compound & space group & case & theory & remark & electron effective mass [electron masses] \\
\hline
triclinic C$_{6}$H$_{8}$N$_{3}$S$_{5}$Re & #2 & - & DFT-LDA & - & 2.10 \\
SrPb2SnTe3S & Pm & -1% uniaxial strain along [100] & HSE & - & 0.31 \\
trigonal AlSiO$_{3}$ & #162 & -1% strain applied along the [1$\bar{1}$00] axis & r²SCAN & doubtful & 2.41 \\
C16H22Br6F2N2Sn & P-1 & - & rVV10 & - & 2.24 \\